Computed values

Crystal, Case, Method, Remark, Result
GaP (gallium phosphide), "phosphorus-site silicon (SiP), 0 charge state, S = 1/2, symmetry close to Cs", DFT-HSE06, probably depends on the cell's size; sensitive to the k-mesh, total gallium spin population 0.21 electrons; total phosphorus spin population 0.57 electrons; total silicon spin population 0.22 electrons
β-gallium(III) oxide, "vacancy–indium complex (VGa–InGa), defect charge -2, electron spin 1/2, sites Ga (CN 4, ⟨Ga–O⟩ = 1.84 Å) and Ga (CN 6, ⟨Ga–O⟩ = 2.00 Å), point symmetry close to Cs", DD-PBE0 on HSE06 geometries, -, total gallium spin population -0.02 electrons; total indium spin population 0.00 electrons; total oxygen spin population 1.02 electrons
GaN (gallium nitride), "platinum interstitial (Pt_i), defect charge +1, electron spin 1/2, point symmetry ~C1", PBEsol on HSE06 geometries, -, total gallium spin population 0.04 electrons; total nitrogen spin population 0.67 electrons; total platinum spin population 0.30 electrons